Simulation summary

- W3Ta(010) (#71), 6.7 Å thick: HISS calculated band gap 0.00 eV
- TiPdGe (P63mc): r²SCAN+rVV10 (remark: doubtful: it includes the strain energy of another functional's geometry) formation energy from the elements -0.68 eV atom⁻¹
- AgBaF6(010) (#12), 11.5 Å thick: SevenNet-0 (machine-learned potential) (remark: doubtful) surface energy per unit area 0.10 J/m2
- Sc4InSnC2 (P-6m2), Nb substituting for Sc (site 1 of 2), 1 in 16: r2SCAN density of states within about 0.4 eV of the Fermi energy 0.403 states/eV per atom
- PtWNb6(100) (#139), 11.4 Å thick: r²SCAN+SOC work function φ 4.41 eV
- Al4NiRh2(0001) (#166), 20.0 Å thick: HISS calculated band gap 0.00 eV
- ordered InAs0.75Sb0.25 (#1), neutral oxygen interstitial (O_i), 32-atom simulation cell, with respect to the elemental phases: PBEsol energy of formation -0.97 eV
- TiMo2Ga2 (P4/mbm): HSE06 calculated band gap 0.00 eV